First-principles data

Q: What does PBEsol give for the band of the bend of SiH bonded to three Si (2 modes per cell) at the reacting site after the step Si-H* + HfCp(NMe2)3 → Si-Hf(C5H5)(NMe2)2* + HNMe2 on H–Si(100)(2×1) with one Si–H bond per dimer atom (1.2 nm² supercell) (remark: the product may have lower forms)?
A: The harmonic wavenumber (intensity-weighted mean) is 593 cm-1.

Q: What does r²SCAN+rVV10 give for the band of the rock of CH3 bonded to C (mixed with the rock of CH2 bonded to C and N; the 4th highest in wavenumber of 4 such; 2 modes per cell) at the reacting site after the step N-H* + Hf(NEtMe)4 → N-Hf(NEtMe)3* + HNEtMe on α-cristobalite SiO2(101) slab bearing 4.9 NH2 per square nanometer of surface (1.6 nm² supercell) (remark: such values missed their lab check in r2SCAN+rVV10; one of several forms of this termination; the product may have lower forms)?
A: The harmonic wavenumber (intensity-weighted mean) is 793 cm-1 and the harmonic wavenumber with D in place of H is 585 cm-1.

Task: estimate the RPBE at r²SCAN's lattice result for the silicon–hafnium complex (Si_{N}–Hf_{Si}) in beta-Si3N4 (charge +3, Cs symmetry, local vibrational mode: the highest of 3 found about its light atoms, mainly a stretch of N-Si) (remark: further local modes may be missing; may lie within the host's longitudinal optical band).
Answer: harmonic wavenumber 1141 cm-1

Task: estimate the RPBE at r²SCAN's lattice result for the tungsten–carbon complex (W_{Hf}–C_{O}) in monoclinic HfO2 [No. 14] (charge 0, at a 3-fold site of O, C1 symmetry, local vibrational mode: the only one, mainly a stretch of W-C) (remark: its lab check passed, but had no case like this).
Answer: harmonic wavenumber 1101 cm-1